Compound; Space group; Functional; ρ_calc [g/cm³]; Energy relative to competing phases [meV atom⁻¹]; Energy of cohesion [eV atom⁻¹]
K2Sr3Br8; C2/m; r2SCAN+rVV10; 3.16; 64; 3.73